DFT results

PBEsol ΔSCF on r2SCAN+rVV10 geometries run on clean (0001) surface of cobalt, surface Co atom (bonded to 9 Co, and to N of the adsorbate; 0.2 Å above the adsorbate-free surface's top heavy atom) beside intact adsorbed BuNH2, coverage 1.19 per nm² (remark: its lab check passed, but had no case like this; about the mean of a spin-split line) finished: Co 2p3/2 chemical shift referenced to the substrate's own Co 2p3/2 line = -0.11 eV